Calculated properties

Calculations on NbTi3O8 (C222) with DFT-LDA yield a net spin moment of 0.00 Bohr magnetons per atom.